Computed values

amorphous InGaZnO4 (a-InGaZnO4), O atom (bonded to 3 In and 1 Ga; 2.92 Å from the defect) at an O vacancy (charge +2; the missing O was bonded to 2 Ga and 1 Zn; nearest metals Ga at 2.3 Å, Zn at 2.6 Å, Ga at 3.0 Å, Ga at 3.4 Å and Zn at 3.4 Å) / LAK on r²SCAN geometries (remark: such values missed their lab check; a learned potential made the glass) / quadrupole coupling C_Q of ¹⁷O 3.41 MHz
a-In–Ga–Zn–O with cation ratio In:Ga:Zn = 5:1:3, O atom (bonded to 3 In and 1 Zn; 2.62 Å from the defect) at an O vacancy holding one H (charge -1; as H on metal; the missing O was bonded to 3 In and 1 Zn; nearest metals In at 1.7 Å, Zn at 2.1 Å, In at 2.5 Å, In at 2.6 Å and In at 3.4 Å) / LAK on r²SCAN geometries (remark: such values missed their lab check; a learned potential made the glass; it may ionize in a larger cell; metals trap two of the electrons, and in HSE06 such forms are almost never as stable as charge +1) / quadrupole coupling C_Q of ¹⁷O 1.84 MHz
amorphous In-Ga-Zn oxide (In:Ga:Zn = 2:2:1), O atom (bonded to 2 In and 2 Zn; 2.88 Å from the defect) at interstitial H (charge -1; as a hydroxyl; nearest metals Zn at 2.5 Å, In at 2.7 Å, Zn at 2.7 Å, In at 3.0 Å and Ga at 3.1 Å) / LAK on r²SCAN geometries (remark: such values missed their lab check; a learned potential made the glass; metals trap two of the electrons, and in HSE06 such forms are almost never as stable as charge +1) / quadrupole coupling C_Q of ¹⁷O 2.43 MHz
amorphous In-Ga-Zn oxide (In:Ga:Zn = 1:3:2), O atom (bonded to 2 In, 1 Ga and 1 Zn at 1.94 to 2.37 Å), defect-free, quenched sample 4 / LAK on r²SCAN geometries (remark: such values missed their lab check; a learned potential made the glass) / quadrupole coupling C_Q of ¹⁷O 4.49 MHz
a-In–Ga–Zn–O with cation ratio In:Ga:Zn = 4:1:1, O atom (bonded to 4 In; 2.94 Å from the defect) (the lower in coupling of 2 such) at interstitial H (charge +1; as a hydroxyl; nearest metals In at 2.5 Å, In at 2.6 Å, In at 2.8 Å, Ga at 3.1 Å and In at 3.1 Å) / HSE06 on r²SCAN geometries (remark: such values missed their lab check; a learned potential made the glass; the sign means little, as η is near 1) / quadrupole coupling C_Q of ¹⁷O -2.69 MHz
a-In–Ga–Zn–O with cation ratio In:Ga:Zn = 3:1:2, O atom (bonded to 1 In and 2 Ga; 2.29 Å from the defect) at an O vacancy holding one H (charge -1; as H on metal; the missing O was bonded to 2 In, 1 Ga and 1 Zn; nearest metals Zn at 1.9 Å, Ga at 2.0 Å, In at 2.1 Å, In at 2.4 Å and Ga at 3.4 Å) / r2SCAN meta-GGA (remark: such values missed their lab check; a learned potential made the glass; it may ionize in a larger cell; metals trap two of the electrons, and in HSE06 such forms are almost never as stable as charge +1) / quadrupole coupling C_Q of ¹⁷O -4.58 MHz / field-gradient asymmetry η 0.82
amorphous In-Zn oxide (In:Zn = 1:2), O atom (neighbours Zn at 1.92 Å (which has 3 O), Zn at 2.00 Å (5 O), In at 2.08 Å (4 O); 3.13 Å from the defect) at interstitial H (charge -1; as H on metal; nearest metals Zn at 1.6 Å, In at 2.3 Å, In at 2.5 Å, Zn at 2.8 Å and In at 3.1 Å) / HSE06 on r²SCAN geometries (remark: such values missed their lab check; a learned potential made the glass; the structure isn't a minimum in HSE06; usually not the lowest form at this charge; includes a lasting rearrangement of the glass) / quadrupole coupling C_Q of ¹⁷O -2.98 MHz / field-gradient asymmetry η 0.66
a-In–Ga–Zn–O with cation ratio In:Ga:Zn = 3:2:1, O atom (bonded to 1 In, 1 Ga and 1 Zn; 3.28 Å from the defect) at interstitial H (charge -1; as H on metal; nearest metals In at 1.7 Å, In at 2.0 Å, Ga at 2.6 Å, Ga at 2.7 Å and Ga at 3.5 Å) / r2SCAN meta-GGA (remark: such values missed their lab check; a learned potential made the glass; usually not the lowest form at this charge) / quadrupole coupling C_Q of ¹⁷O 4.13 MHz / field-gradient asymmetry η 0.73
amorphous Ga2O3 (a-Ga2O3), O atom (bonded to 3 Ga; 2.98 Å from the defect) at an O vacancy (charge 0; the missing O was bonded to 3 Ga; nearest metals Ga at 1.3 Å, Ga at 1.8 Å, Ga at 1.9 Å, Ga at 3.2 Å and Ga at 3.4 Å) / LAK on r²SCAN geometries (remark: such values missed their lab check; a learned potential made the glass; includes a lasting rearrangement of the glass) / quadrupole coupling C_Q of ¹⁷O 5.68 MHz